Simulation summary

MnPtGa [P63/mmc, hexagonal] was studied in GGA-PBE, where its density of states N(E) averaged over approximately EF ± 0.2 eV equals 0.578 states/eV per atom, its electron spin polarization in an energy window around EF equals -31.20 % and its max. atomic spin moment ms equals 3.293 μ_B.
4H-SiC [P63mc] (-2.4% uniaxial strain along [0001]) was studied in HSE, where its calculated Eg equals 3.2 eV. Experiment gives unstrained SiC (4H, P63mc) a band gap of 3.26 eV (indirect).
K4HI3 [P4/mmm, tetragonal] (on the lattice of K4HBr3) was studied in SevenNet-0 (machine-learned potential), where its C44 equals 3.95 GPa.
Within GGA-PBE, AuCuSn2 [P-3m1, trigonal] (+0.75% uniaxial strain along [1-100]) is found to have an average lateral strain of -0.310 %.